Q: What does r2SCAN give for a neutral hydrogen interstitial in spinel CdGa2O4 (28-atom cell)?
A: The largest shift of a host atom is 0.427 Å.

Task: estimate the PBEsol result for a neutral sulfur interstitial in LiSbS3 (space group R3c) (30-atom cell).
Answer: largest shift of a host atom 0.478 Å

Q: What does PBE give for a neutral strontium interstitial in LiSrN (space group P42/mmc) (24-atom cell)?
A: The largest shift of a host atom is 1.288 Å.

Q: What does LDA give for a neutral niobium interstitial in NbPt2Si3 (space group Pmc21) (24-atom cell)?
A: The largest shift of a host atom is 1.464 Å.